RbMgMnCl$_6$ (space group C2, no. 5) by GGA-PBEsol (remark: doubtful) -> effective mass of electrons 4.50 m0
Y5PtZn4 (space group P4/mmm), (101) surface, 10.4 Å film by GGA-PBEsol -> surface energy 1.38 J m-2